According to HSE06 (VASP, free layers: 2, layers: 4), O/Ni(111) (ε = -3%) has an adsorption energy of oxygen at a coverage of 1/4 ML of -2.22 eV and a work-function change Δφ at 1/4 monolayer of 2.62 eV. At the RPA (VASP, free layers: 2, layers: 4) level, oxygen adsorbed on a single atomic layer of vanadium on molybdenum (110) shows an adsorption energy of oxygen at a coverage of 1/4 ML of -5.20 eV. At the BEEF-vdW (VASP, free layers: 2, k points: 12, layers: 4, spin orbit: False) level, oxygen on +2%-strained Pt_ML/Au(111) shows an adsorption energy of oxygen at a coverage of 1/4 ML of -1.62 eV and an ω<sub>⊥</sub> of adsorbed O at θ = 1/4 ML of 329 1/cm. At the the mean of r²SCAN and BEEF-vdW level, oxygen on a monolayer of Tc on Co on Ru(0001) shows an adsorption energy of oxygen at a coverage of 1/4 ML of -3.76 eV, an O adsorption energy (θ = 1/4 → 1/2 ML) of -3.44 eV, a differential O adsorption energy from 1/2 to 1 ML of -3.01 eV, a work-function change Δφ at 1/4 monolayer of 0.15 eV, an ω<sub>⊥</sub> of adsorbed O at θ = 1/4 ML of 509 1/cm and a swap energy of the two topmost layers of the oxygen-covered surface of 0.12 eV atom⁻¹. At the RPA (VASP, free layers: 2, layers: 4) level, oxygen adsorbed on +1%-strained Cu(111) with a subsurface Rh layer shows an adsorption energy of oxygen at a coverage of 1/4 ML of -1.95 eV and an O adsorption energy (θ = 1/4 → 1/2 ML) of -0.25 eV. According to HSE06 (our DFT code, free layers: 2, k points: 12, layers: 4), O/Rh(111) (ε = +1.5%) has an adsorption energy of oxygen at a coverage of 1/4 ML of -1.88 eV and a work-function change Δφ at 1/4 monolayer of 0.81 eV. According to RPA (VASP, free layers: 2, layers: 4), O/Ir(111) (ε = -1.4%) has an adsorption energy of oxygen at a coverage of 1/4 ML of -1.53 eV. According to r²SCAN (VASP, free layers: 2, k points: 12, layers: 4), oxygen on a monolayer of Co on Ni(111) has an adsorption energy of oxygen at a coverage of 1/4 ML of -2.83 eV and a work-function change Δφ at 1/4 monolayer of 0.48 eV. At the r²SCAN (our DFT code, free layers: 3, k points: 12, layers: 6) level, oxygen adsorbed on a single atomic layer of rhodium over osmium on ruthenium (0001) subjected to +3% strain shows an adsorption energy of oxygen at a coverage of 1/4 ML of -2.11 eV and a work-function change Δφ at 1/4 monolayer of 0.56 eV. According to the mean of r²SCAN and BEEF-vdW, O/Co/Co/Cu(111) has an adsorption energy of oxygen at a coverage of 1/4 ML of -2.64 eV and a swap energy of the two topmost layers of the oxygen-covered surface of 0.00 eV atom⁻¹. According to PET-MAD (a learned potential), oxygen on a monolayer of Mo on Re(0001) has an adsorption energy of oxygen at a coverage of 1/4 ML of -5.78 eV, an O adsorption energy (θ = 1/4 → 1/2 ML) of -5.04 eV, a differential O adsorption energy from 1/2 to 1 ML of -4.56 eV and an ω<sub>⊥</sub> of adsorbed O at θ = 1/4 ML of 542 1/cm. According to BEEF-vdW (VASP, free layers: 2, k points: 12, layers: 4), O on 2 ML Pd/Pt(111) under +2.2% strain has an adsorption energy of oxygen at a coverage of 1/4 ML of -1.22 eV, an O adsorption energy (θ = 1/4 → 1/2 ML) of -0.66 eV and a differential O adsorption energy from 1/2 to 1 ML of 0.43 eV. At the the mean of r²SCAN and BEEF-vdW level, chemisorbed O on 1 ML of Pt on Cu-covered Pd(111) shows an adsorption energy of oxygen at a coverage of 1/4 ML of -0.85 eV, an O adsorption energy (θ = 1/4 → 1/2 ML) of -0.17 eV and a swap energy of the two topmost layers of the oxygen-covered surface of -0.18 eV atom⁻¹. According to RPA (VASP), O on 2 ML Ni/Cu(111) under +2% strain has an adsorption energy of oxygen at a coverage of 1/4 ML of -2.18 eV. According to r²SCAN (VASP, free layers: 2, k points: 12, layers: 4), the ruthenium (0001) surface with adsorbed O atoms has an adsorption energy of oxygen at a coverage of 1/4 ML of -3.03 eV and a work-function change Δφ at 1/4 monolayer of 0.20 eV. At the BEEF-vdW (VASP) level, O/W(110) (ε = -3%) shows an adsorption energy of oxygen at a coverage of 1/4 ML of -3.92 eV.